Computed values

1. In2SeS2 in I41md: r2SCAN+rVV10 donor level depth E_C − E_D (hydrogenic model) 72.4 meV, effective donor Bohr radius a_D 13.3 angstrom, static relative permittivity ε_r screening a point charge 7.6